Be3N2 [P63/mmc], temperature: 300 by Boltzmann equation in PET-OMat, on a structure that the potential relaxed and DFT didn't -> average lattice thermal conductivity at 300 K from the Boltzmann transport equation with a machine-learned potential 21.34 W m⁻¹ K⁻¹, lattice contribution to the thermal conductivity at 300 K, maximum over all directions (Boltzmann transport, machine-learnt potential) 21.37 W m⁻¹ K⁻¹, MLIP-BTE phonon thermal conductivity at 300 K, minimised over all directions 21.32 W m⁻¹ K⁻¹, κ_L,max/κ_L,min at 300 K (MLIP, BTE) 1.00, directionally averaged lattice thermal conductivity κ_L of the isotopically pure crystal at 300 K from the phonon BTE with an ML potential 21.50 W m⁻¹ K⁻¹, mean relative phonon linewidth at 300 K (BTE, machine-learning potential) 2.40 %